PBEsol predicts that SrPbAlTaO6 (F-43m) (remark: doubtful: the cell and its end members may not have kept one structure) has an enthalpy of mixing ΔH_mix from the Fm3̄m end members Sr₂AlTaO₆ and Pb₂AlTaO₆ of -0.741 meV/atom.